TiO2 (anatase, 16 f.u.) with La on 1 of the Ti sites and 1 Li in interstitial positions, most stable arrangement identified, P1 cell fully relaxed at 0 GPa, ideal anatase axis convention with a ≤ b by PBEsol (remark: not checked against measurements; includes local shifts around the defects) => mean polar displacement of Ti along a 0.014 Å, mean polar displacement of Ti along b 0.013 Å, mean polar displacement of Ti along c 0.001 Å
BaTiO3 in the perovskite structure with 1 H_i and 1 Ti-site In per 8 f.u., minimum-energy configuration among those sampled, fully optimized, P1 symmetry, a ≤ b ≤ c in pseudocubic notation by r2SCAN+rVV10 (remark: not checked against measurements; includes local shifts around the defects) => mean polar displacement of Ti along a 0.012 Å, mean polar displacement of Ti along b 0.044 Å, mean polar displacement of Ti along c 0.153 Å
rutile-type TiO2 with 4 substitutional V and 1 vacancy, both on the Ti sublattice, per 12 formula units, lowest in energy of the arrangements tried, relaxed to σij = 0, P1 space group, indexed on the ideal rutile cell with a ≤ b by LDA (remark: not checked against measurements; undoped rutile TiO2 comes out much too soft; includes local shifts around the defects) => mean polar displacement of Ti along a 0.009 Å, mean polar displacement of Ti along b 0.057 Å, mean polar displacement of Ti along c 0.032 Å
rutile TiO2 supercell (16 formula units) containing 1 interstitial Li plus 1 Ga substituting for Ti, lowest-energy configuration found, relaxed to zero stress, space group Cm, parent rutile axes with a ≤ b by LDA (remark: not checked against measurements; the rutile cell can't hold a distortion that may lower it; undoped rutile TiO2 comes out much too soft; includes local shifts around the defects) => mean polar displacement of Ti along a 0.007 Å, mean polar displacement of Ti along b 0.004 Å, mean polar displacement of Ti along c 0.000 Å, ionic polarization from formal charges 1.5 μC/cm²
perovskite BaTiO3 with 1 Si for Ti in 8 formula units, stress-free, space group Cm, pseudocubic axes a ≤ b ≤ c by r2SCAN+rVV10 (remark: not checked against measurements; functionals give different forms of the perovskite cell; functionals disagree on how polar it is; includes local shifts around the defects) => mean polar displacement of Ti along a 0.065 Å, mean polar displacement of Ti along b 0.152 Å, mean polar displacement of Ti along c 0.152 Å
rutile-structured TiO2 with Ti-site co-substitution of 1 B and 1 Ta per 16-f.u. supercell, lowest in energy of the arrangements tried, relaxed to σij = 0, P1 space group, indexed on the ideal rutile cell with a ≤ b by r2SCAN+rVV10 (remark: not checked against measurements; the rutile cell can't hold a distortion that may lower it; undoped rutile TiO2 comes out much too soft; includes local shifts around the defects) => mean polar displacement of Ti along a 0.007 Å, mean polar displacement of Ti along b 0.022 Å, mean polar displacement of Ti along c 0.014 Å
Ruddlesden-Popper phase Sr4Ti3O10 with 4 Ba substituted for Sr in a cell of 2 formula units, lowest arrangement found, stress-free, space group Fmm2, the ideal Ruddlesden-Popper cell's axes a ≤ b by r2SCAN+rVV10 (remark: not checked against measurements; functionals disagree on whether it's polar; includes local shifts around the defects) => mean polar displacement of Ti along a 0.049 Å, mean polar displacement of Ti along b 0.049 Å, mean polar displacement of Ti along c 0.000 Å
rutile TiO2 supercell (16 formula units) containing 2 interstitial H plus 1 Pb substituting for Ti, lowest in energy of the arrangements tried, relaxed to σij = 0, P1 space group, indexed on the ideal rutile cell with a ≤ b by LDA (remark: not checked against measurements; the rutile cell can't hold a distortion that may lower it; undoped rutile TiO2 comes out much too soft; includes local shifts around the defects) => mean polar displacement of Ti along a 0.000 Å, mean polar displacement of Ti along b 0.024 Å, mean polar displacement of Ti along c 0.002 Å, ionic polarization from formal charges 5.3 μC/cm²
perovskite CaTiO3 with 1 Cd for Ca in 8 formula units, stress-free, space group Pm, pseudocubic axes a ≤ b ≤ c by PBEsol (remark: not checked against measurements; the perovskite cell's tilts and polarity may come from its cation order; includes local shifts around the defects) => mean polar displacement of Ti along a 0.000 Å, mean polar displacement of Ti along b 0.038 Å, mean polar displacement of Ti along c 0.064 Å
perovskite BaTiO3:K with 2 K on Ba sites and 1 O vacancy in a 8-formula-unit supercell, lowest-energy config. found, stress = 0, SG Cm, pseudocubic a ≤ b ≤ c by PBEsol (remark: not checked against measurements; includes local shifts around the defects) => mean polar displacement of Ti along a 0.093 Å, mean polar displacement of Ti along b 0.093 Å, mean polar displacement of Ti along c 0.111 Å